First-principles data

| Compound | Case | Method | Remark | Transition level above valence band of Si (+1/0) [eV] |
|---|---|---|---|---|
| boron on the silicon site near the SiO2/silicon(001) interface | 0.6 Å from interface 1 on the Si side | r2SCAN | one site in one model; one charge is only metastable; the same calculation in HSE06 missed its lab check | -0.53 |